Simulation summary

Within PET-OMat-S (machine-learned potential), the (010) WTiO5 surface (space group Cm) (7.6 Å thin film) is found to have a surface energy of 0.51 J/m2.

the (11-20) K3Cl2I surface (space group P-3m1) (11.4 Å thin film) was studied in r²SCAN+D3(BJ), where its surface energy equals 0.31 J/m2.

Within r²SCAN+SOC, the (0001) Ni9Ti2Zr surface (space group R-3m) (12.5 Å thin film) is found to have a surface energy of 2.48 J/m2.

Within PET-OMat-S (machine-learned potential), the (001) W3Ta2Si10 surface (space group C2/m) (10.2 Å thin film) is found to have a surface energy of 1.97 J/m2.